According to DD-PBE0 on HSE06 geometries, the O–Si complex (O_i–Si_Hf) in ZrHfO4 in No. 7 (polar orthorhombic phase, Hf and Zr in alternate (001) planes, charge +1, spin 1/2, about C1 symmetry, nucleus: Si with 6 O at 1.73 to 1.88 Å, part of the defect, 1.83 Å from the atom with the most spin) (remark: this charge is never the stable one) has a site spin magnetisation (Voronoi-cell integration) of -0.006 electrons.

According to TASK, H_i near the SiO2/4H-SiC(1-100) interface (site in a-SiO2 at 1.8 Å from interface no. 2, coordinated by 1 O in the +1 state and by 1 O in the -1 state) (remark: one site in one model; involves a charge that breaks a bond of the interface's own; the H stays a proton, with its electrons on the stack's own atoms; the same calculation in HSE06 missed its lab check) has an effective correlation energy U_eff at charge state 0 of 0.89 eV.

According to r2SCAN meta-GGA, tin segregated at the Cu(001)∥TiN(001) coincidence interface (substitutional on Cu (1.4 Å from the interface plane, one solute per 0.83 nm²), 13:9 commensurate cells, misorientation 33.7°, TiN strains 1.5% and 1.5%) (remark: not checked against measurements; an idealized interface, with no sites tried inside the TiN) has a solute binding energy relative to a substitutional site in bulk Cu, negative if bound of -0.43 eV.

At the r2SCAN meta-GGA level, an ordered alloy with B substituting for 1 of 16 Ge atoms in Ge in No. 227 (cell formula Ge15B, SG F-43m, charge 0, shear plane (111), shear direction [11-2], other σij = 0) shows a volume strain εV under 1.4% applied shear strain of 0.0 %, a volume strain εV under 3.5% applied shear strain of 0.0 %, a volume strain εV under 7% applied shear strain of -0.1 %, a volume strain εV under 10.5% applied shear strain of -0.1 %, a volume strain εV under 14% applied shear strain of -0.2 % and a volume strain εV under 17.5% applied shear strain of -0.2 %.

According to RPBE//r2SCAN+rVV10, the reaction AlMe2* → AlMe* + Me* (further dissociation; following AlMe3 → AlMe2* + Me*; the grafted Al is bonded to two Si of the surface) on bare Si(100), with buckled dimers (p(2×2)) (1.18 nm² cell) (remark: not checked against measurements) has a reaction energy ΔE of -0.66 eV and a reaction energy (to the product, at the best site found) of -1.03 eV.

At the r2SCAN meta-GGA level, Br trapped at a vacancy of Ni in Ni2Al3 in P-3m1 (Br next to 7 Al) shows a Br vibrational energy ħω (lowest of three modes, frozen host lattice) of 14 meV, an intermediate ħω of the three localized Br modes in a rigid host lattice of 14 meV and a highest vibrational mode energy ħω of Br (host atoms fixed) of 29 meV.

According to HSE06-D3(BJ)//r2SCAN+rVV10, the reaction As4(g) → As4* (adsorption of a growth species) on clean (110) AlAs (slab area 1.36 nm² per cell) (remark: not checked against measurements) has an adsorption energy (negative if bound) of -1.29 eV.

At the r2SCAN on HSE06 geometries level, the F–Al complex (F_O–Al_Hf) in ferroelectric orthorhombic HfO2 (charge +1, spin 1/2, on the O site with 3 Hf at a mean 2.10 Å, about C1 symmetry, nucleus: O with 1 Al at 1.89 Å and 2 Hf at 2.30 to 2.55 Å, with the most spin) (remark: a lower, rearranged state exists; the electron may be partly the host's own) shows a CQ(¹⁷O) of -9.57 MHz and a site spin magnetisation (Voronoi-cell integration) of 0.626 electrons.